DFT results

At the LDA level, Ta2ScLaO8 (space group C2) shows a shear modulus (Hill average) of 55.25 GPa, a Young's modulus (Hill average) of 149.0 GPa, a highest zone-centre vibration of the computed cell of 805.5 cm⁻¹, a Poisson's ratio (Hill average) of 0.349, a longitudinal speed of sound in a polycrystal of 5.501 km/s and a transverse speed of sound in a polycrystal of 2.652 km/s. At the PBEsol level, WMoAl6 (space group P-1) shows a magnetic moment of 0.11 μB/atom. At the PW91 level, an isolated sheet of Ga6Te3SeS2 (remark: doubtful) shows an ionization potential of 5.26 eV. At the PET-OMat-S (machine-learned potential) level, ordered NiGe0.5Si0.5 (space group P21/m) shows a bulk modulus of 146 GPa. According to r2SCAN+rVV10, the (110) surface of In4Cu (space group Ccce) (8.2 Å thick film) (remark: doubtful: it includes the strain energy of another functional's geometry) has a surface energy of 0.77 J/m2. According to SevenNet-l3i5+D3(BJ) (machine-learned potential), KCsSBr3I3 (space group R3m) (remark: doubtful: the cell and its end members may not have kept one structure) has an energy of mixing from K2SBr3I3 and Cs2SBr3I3 in the R3m structure of 5.270 meV/atom. At the r²SCAN level, the (010) surface of HfZrTiN3 (space group Imm2) (8.9 Å film) (remark: doubtful: it includes the strain energy of another functional's geometry) shows a surface energy of 1.57 J/m2. At the r²SCAN level, an isolated sheet of WNbTe4 (remark: doubtful: it includes the strain energy of another functional's geometry) shows a formation energy of -0.27 eV/atom.